sphalerite-type CdTe (+3.6% isotropic strain within the (001) plane) was studied in Stillinger-Weber (force field), where its energy relative to the unstrained cell equals 12.20 meV/atom and its mean in-plane stress, positive in tension equals 1.523 GPa.